With RPBE, we obtain for C diffusion along the coincidence interface of Ru(0001) with N-terminated wurtzite AlN(000-1) (4:3 surface unit cells, twist angle 30°, in-plane strain in AlN of 0.5% and 0.5%) (remark: the same calculation in r2SCAN missed its lab check; an idealized interface) a migration barrier of the interstitial C (along [2-1-10]) of 1.46 eV and a migration barrier of the interstitial C (along [01-10]) of 1.46 eV.